Calculated properties

crystal	case	theory	remark	shortest bond length O-Al [Å]	longest bond length O-Al [Å]
clean α-Al2O3(0001)	surface O atom (bonded to 5 Al; 2.2 Å below the adsorbate-free surface's top heavy atom) beside the adsorbed product of the step CCTBA → CO* + C11H10Co2O5* (CCTBA dissociates at its Co-C bond), adsorbed at an areal density of 0.73/nm²	r2SCAN+rVV10	the product may have lower forms	1.88	2.16